Simulation summary

With r²SCAN+SOC, we obtain for the neutral point defect V_{Mo} (site 1 of 3) in Mo5RuIrAl [No. 25] (32-site supercell, all Δμ = 0 relative to the elemental phases) (remark: doubtful: it includes the strain energy of another functional's geometry) a formation energy of 2.9 eV. Calculations on Cu7Al3 (110) [No. 12] (film thickness 10.7 Å) with r²SCAN yield a vacuum work function of 4.5 eV. Calculations on a slab cut parallel to the (100) plane of CsAgBr2 (about 10 Å thick, with lithium in place of the outermost silver) with PBEsol+D3(BJ) yield an ionization energy of 5.2 eV. With HSE06, we obtain for the neutral point defect V_{Pt} (8-fold site) in LaPt4Ni [No. 162] (36-site supercell, all Δμ = 0 relative to the elemental phases) (remark: doubtful: it includes the strain energy of another functional's geometry) a formation energy of 2.3 eV.